First-principles data

Compound, Symmetry, System, Method, Remark, Result
cubic DyPbPt, "F-43m, #216", lattice fixed to that of DyAuPb, PBEsol, -, magnetic moment 1.63 μB/atom
monoclinic Cl, "C2/m, #12", -, RPA@r2SCAN, -, energy relative to the P21/c structure -15.75 meV/atom
orthorhombic CdMn3O4, "Pmmm, #47", -, MACE-MPA-0 (machine-learned potential), not the ground state, lowest optical phonon at the zone centre (negative if imaginary) 104.8 cm⁻¹
monoclinic CdClSbTe2, "C2/m, #12", -, PBEsol, -, electron effective mass 0.17 m_e
VO, I-4m2, -, HISS, -, calculated band gap 0.00 eV
cubic Li3NaO12Ta4, "Im-3, #204", -, r2SCAN, -, calculated smallest direct gap 3.638 eV
monoclinic GeSSnTe, "Pm, #6", "under uniaxial strain of +3% in the [010] direction, other dimensions fixed", TM, -, hole mass (harmonic mean over directions) 0.277 m_e
monoclinic Ca2GeSe4, "P21/m, #11", -, PBEsol, -, electron effective mass 0.51 m_e